Task: estimate the DFT (r2SCAN) result for Tl3Mn3O3(BO3)2 (P321).
Answer: crystal density 6.76 g cm⁻³, formation energy with respect to competing phases 90 meV/atom and atomisation energy per atom 4.99 eV per atom

Task: estimate the DFT (r2SCAN) result for LuNi2Bi (Fm-3m).
Answer: crystal density 12.24 g cm⁻³, formation energy with respect to competing phases 277 meV/atom, atomisation energy per atom 4.22 eV per atom and density of states at the Fermi level 0.43 per eV per atom

Task: estimate the r2SCAN+rVV10 result for Au2(Se2O5)(SeO3)2 (C2/c).
Answer: crystal density 5.93 g cm⁻³, formation energy with respect to competing phases -17 meV/atom and atomisation energy per atom 3.54 eV per atom

Task: estimate the DFT (r2SCAN) result for HfOsB2 (Pnma).
Answer: crystal density 14.27 g cm⁻³, atomisation energy per atom 7.43 eV per atom and density of states at the Fermi level 0.209 per eV per atom

Task: estimate the r2SCAN+rVV10 result for LiBe2(BO3)Cl2 (C2).
Answer: crystal density 2.01 g cm⁻³ and atomisation energy per atom 5.49 eV per atom

Q: What does DFT (r2SCAN) give for Na2GeB3 (R-3m)?
A: The crystal density is 2.78 g cm⁻³, the formation energy with respect to competing phases is 49 meV/atom and the atomisation energy per atom is 4.20 eV per atom.

Task: estimate the DFT (r2SCAN) result for CePtSi (Pnma).
Answer: crystal density 10.05 g cm⁻³, formation energy with respect to competing phases 41 meV/atom, atomisation energy per atom 5.94 eV per atom and density of states at the Fermi level 0.96 per eV per atom

Task: estimate the r2SCAN+U+rVV10 result for Li2MnCl4 (R3m).
Answer: crystal density 2.47 g cm⁻³ and formation energy with respect to competing phases 22 meV/atom

Task: estimate the r2SCAN+rVV10 result for NO2Br (Pnma).
Answer: crystal density 2.79 g cm⁻³, formation energy with respect to competing phases 79 meV/atom and atomisation energy per atom 3.09 eV per atom

Task: estimate the DFT (r2SCAN) result for LuFe2Si2 (I4/mmm) (without spin polarization).
Answer: crystal density 8.01 g cm⁻³, atomisation energy per atom 5.07 eV per atom and density of states at the Fermi level 0.741 per eV per atom

Q: What does DFT (PBEsol) give for NaCu2P (C2/m)?
A: The crystal density is 4.42 g cm⁻³ and the density of states at the Fermi level is 0.02 per eV per atom.

Q: What does DFT (r2SCAN) give for YCuSe2 (P3m1)?
A: The crystal density is 5.58 g cm⁻³ and the atomisation energy per atom is 4.69 eV per atom.
Experiment gives YCuSe2 (trigonal, P-3) a density of 5.57 g/cm³ (X-ray).

Task: estimate the r2SCAN+D4 result for 1T-platinum(IV) sulfide.
Answer: crystal density 7.58 g cm⁻³ and formation energy with respect to competing phases -87 meV/atom
As measured, it has a density of 7.66 g/cm³ (hexagonal, powder).

Task: estimate the DFT (r2SCAN) result for TlCu2F5 (C2/c).
Answer: crystal density 6.11 g cm⁻³, formation energy with respect to competing phases 19 meV/atom and atomisation energy per atom 3.65 eV per atom

Task: estimate the DFT (r2SCAN) result for La2YTiO6 (P21/c).
Answer: crystal density 6.12 g cm⁻³, formation energy with respect to competing phases 45 meV/atom and atomisation energy per atom 6.98 eV per atom

Q: What does DFT (PBE) give for Cs4GeS4 (P42/nmc)?
A: The crystal density is 3.54 g cm⁻³, the formation energy with respect to competing phases is -34 meV/atom and the atomisation energy per atom is 3.16 eV per atom.